We ran GGA-PBEsol on CsCl-type RuSi in Pm-3m (remark: doubtful) and found that its N(E) within ~0.2 eV of E$_F$ is 0.112 states/eV per atom.
We ran GGA-PBE on C15 ScAl2 in Fd-3m (+1.5% uniaxial strain along [111]) and found that its N(E) within ~0.2 eV of E$_F$ is 0.611 states/eV per atom, its energy difference ΔE with respect to the unstrained lattice is 1.807 meV per atom and its uniaxial stress (+ tensile, − compressive) is 2.151 GPa.